crystal & case & method & remark & result \\
\hline
α-cristobalite SiO2(101) slab with single (Q3) silanols at a coverage of 4.9 nm⁻² & C atom (in C6H18SbSi2Zn; bonded to 3 H and Si; one of 6 alike) of the adsorbed product of the step O-ZnCl* + Sb(SiMe3)3 → O-Zn(Sb(SiMe3)2)* + SiMe3Cl (earlier: ZnCl2 binds at O-H and loses Cl as HCl), at a coverage of 0.61/nm² & PBEsol ΔSCF on r2SCAN+rVV10 geometries & not checked against measurements; the product may have lower forms; less sure, as electrons probably drifted into a level that the hole pulls down & core-level C 1s binding-energy shift (relative to C bonded to 3 H and Si in gaseous Sb(SiMe3)3) 0.11 eV \\
Ru(0001), with a full layer of H in fcc hollows & C atom (bonded to 3 H and N) of intact adsorbed MeNH2, coverage 0.99 per nm² & PBEsol ΔSCF on r2SCAN+rVV10 geometries & not checked against measurements & core-level C 1s binding-energy shift (relative to C bonded to 3 H and N in gaseous MeNH2, after adding the adsorbate-free surface's work function) -0.73 eV \\
adsorbate-free Si(100) with buckled Si-Si dimers in a p(2×2) arrangement & C atom (in C5H5; bonded to H and 2 C, and to Si of the surface; one of 2 alike) of the adsorbed product of the step MgCp2 → Mg(C5H5)* + C5H5*, at a coverage of 0.85/nm² & r2SCAN ΔSCF on r2SCAN+rVV10 geometries & not checked against measurements; the product may have lower forms; less sure, as electrons probably drifted into a level that the hole pulls down & C 1s core-level shift (CLS) referenced to the C atom with H, 2 C and Mg neighbors in an isolated MgCp2 molecule 0.05 eV; screening contribution to the C 1s CLS with respect to C bonded to H, 2 C and Mg in MgCp2(g) -2.08 eV \\
hydroxylated anatase TiO2(001) at a terminal OH coverage of 4.7 nm⁻² & C atom (bonded to 2 H, N and C) of intact adsorbed BuNH2, at a coverage of 0.78/nm² & r2SCAN ΔSCF on r2SCAN+rVV10 geometries & not checked against measurements; the real surface's full reconstruction is left out; at best metastable, as a reacted form is lower & core-level C 1s binding-energy shift (relative to C bonded to 2 H, N and C in gaseous BuNH2) 0.16 eV; initial-state part of the C 1s shift (relative to C bonded to 2 H, N and C in gaseous BuNH2) 1.42 eV; final-state (screening) part of the C 1s shift (relative to C bonded to 2 H, N and C in gaseous BuNH2) -1.26 eV \\
fully oxygen-covered TiN(111), with the O adatoms extending the N sublattice and a third of them carrying H & C atom (in C11H24HfN3, which has no bond to the surface; bonded to H, 2 C and Hf; one of 5 alike) of reacted HfCp(NMe2)3 (turned into C11H24HfN3 (with H from the slab, with no bond to the surface)), at a coverage of 0.62/nm² & PBEsol ΔSCF on r2SCAN+rVV10 geometries & not checked against measurements; an idealized termination; other products may be lower; the hole is probably overscreened in this small cell; a charge-transfer final state, so the main line may lie higher & core-level C 1s binding-energy shift (relative to C bonded to H, 2 C and Hf in gaseous HfCp(NMe2)3, after adding the adsorbate-free surface's work function) -0.57 eV \\
amorphous Si3N4 with surface densities of 4.3 F per nm² and 4.3 NH per nm² & C atom (in CO; bonded to O, and to N and Si of the surface) of reacted CO (inserted into a surface Si-N bond), at a coverage of 0.86/nm² & HSE06 ΔSCF on r2SCAN+rVV10 geometries & not checked against measurements; one small patch, and a learned potential made the glass; the surface is metastable, as it has a lower form; other products may be lower; less sure, as electrons probably drifted into a level that the hole pulls down & C 1s binding energy shift relative to C bonded to O in gas-phase CO -4.45 eV \\
bare W(110) & C atom (bonded to 2 H, C and Al, and to W of the surface; C-C 1.52 Å, C-Al 2.16 Å, C-surface W 2.44 Å) of intact adsorbed AlEt3, coverage 0.88 per nm² & r2SCAN ΔSCF on r2SCAN+rVV10 geometries & not checked against measurements; at best metastable, as a reacted form is lower & core-level C 1s binding-energy shift (relative to C bonded to 2 H, C and Al in gaseous AlEt3, after adding the adsorbate-free surface's work function) -0.26 eV; initial-state part of the C 1s shift (relative to C bonded to 2 H, C and Al in gaseous AlEt3, after adding the adsorbate-free surface's work function) 2.43 eV; final-state (screening) part of the C 1s shift (relative to C bonded to 2 H, C and Al in gaseous AlEt3, after adding the adsorbate-free surface's work function) -2.69 eV \\
bare α-Al2O3(0001) & C atom (bonded to 2 H, and to O and Al of the surface) of intact adsorbed CH2, coverage 0.73 per nm² & HSE06 ΔSCF on r2SCAN+rVV10 geometries & not checked against measurements & C 1s binding energy shift relative to C bonded to 4 H in gas-phase CH4 -1.04 eV \\